Cr2TiS4 (Cm) by r2SCAN meta-GGA -> cell volume per atom 17 Å^3/atom
K$_4$Na$_2$Al$_2$H$_{11}$ (P4mm) by r2SCAN meta-GGA -> E$_f$ -0.3 eV per atom
filled skutterudite ThRu$_4$P$_{12}$ by r2SCAN meta-GGA -> net spin moment 0.0 μB per atom
BiAlTe$_3$ (R3m) by r2SCAN+rVV10 -> theoretical band gap of the free-standing monolayer 1.29 eV
Sr$_2$HgWO$_6$ (P2$_1$/c) by r2SCAN meta-GGA -> E$_f$ -2.4 eV per atom
Cr$_4$GeS$_8$ (F$\bar{4}$3m) by DFT (PBE) -> cell volume per atom 18 Å^3/atom
Mg2MnH7 (Cmcm) by DFT (PBE) -> theoretical min. direct gap 1.79 eV
Tl3Ni2MnCl9 (R-3m) by r2SCAN+U+rVV10 -> E$_f$ -1.2 eV per atom